Formula & System & Method & Remark & Electron affinity [eV] \\
\hline
CaTlSCl & free-standing 2D crystal, parallel-stacked bilayer, Tl on top of Cl & LAK & doubtful & 6.22 \\
LaFI$_2$ & free-standing 2D crystal & HSE12 & - & 3.23 \\
gallium selenide (GaSe) & free-standing 2D crystal, bilayer, one layer rotated by 180°, Se directly above Se & PBEsol+D3(BJ) & - & 3.85 \\
CaMgSbI & free-standing 2D crystal, bilayer, one layer rotated by 180°, I directly above I & rVV10 & - & 3.75 \\
GeP & sheet & HLE17 & - & 5.41 \\
Po$_2$Bi$_2$S & free-standing 2D crystal, bilayer, one layer rotated by 180°, Po directly above Po & HSE06+D3 & - & 4.23 \\
ordered InSe$_{0.5}$S$_{0.5}$ & free-standing 2D crystal, parallel-stacked bilayer, S on top of In & rev-vdW-DF2 & doubtful & 4.81 \\
SrH$_2$S$_2$ & free-standing 2D crystal, bilayer, one layer rotated by 180°, H directly above H & PBEsol+D3(BJ) & - & 1.39 \\
Sb2SSe2 & sheet, two layers, turned 180°, Se over Se & r²SCAN+D4 & - & 4.81 \\
Mg$_2$Ga$_2$S$_5$ & free-standing 2D crystal, parallel-stacked bilayer with S directly above non-interfacial S & r²SCAN+D3(BJ) & - & 3.86 \\
NbS$_2$H & free-standing 2D crystal, parallel bilayer, S-on-S stacking & rev-vdW-DF2 & - & 4.55 \\
GaTeSiAs & free-standing 2D crystal, parallel bilayer, Te-on-Te stacking & HSE06+D3 & doubtful & 4.28 \\